1. NbCo3Ba4O12 (space group P1, no. 1): r²SCAN+U hole mass (at 5° from b) 1.9 m_e, hole mass (at 23° from the normal to the bc plane) 24 m_e, hole mass (at 13° from the normal to the ab plane) 40 m_e
2. C10H14MnN4O8 (space group P-1, no. 2): r²SCAN+rVV10 hole mass (along [01−1]) 6.8 m_e
3. Ni5Te2O12 (space group C2, no. 5): r²SCAN+U hole mass (along a) 3.1 m_e, hole mass (along b) 17 m_e
4. C8H7IO (space group Cc, no. 9): r²SCAN+rVV10 hole mass (along b) 2.9 m_e, hole mass (at 12° from c) 3.4 m_e, hole mass (at 12° from the normal to the bc plane) 13 m_e